- gas-phase reaction MoCl3(OH)2 → MoCl2(OH)2 + Cl: PBE0-D3(BJ) Mo-Cl distance to the leaving ligand in the reactant 2.376 Å, total Wiberg-Mayer bond order to the leaving ligand 0.65, relaxed force constant of the bond that breaks 129 N/m, Bader charge on the leaving ligand in the reactant -0.59 e, electronic dissociation energy to unrelaxed fragments 316 kJ/mol